Within DFT (r2SCAN), Cr$_{3}$C$_{6}$Sb$_{2}$Te$_{2}$ (P$\bar{3}$m1) is found to have a bulk modulus of 52 GPa.